r2SCAN gives the Li-Hg compound LiHg3 [P63/mmc] ((0001)-plane biaxial strain: +2.4%) a density of states within about 0.2 eV of the Fermi level of 0.285 states/eV per atom.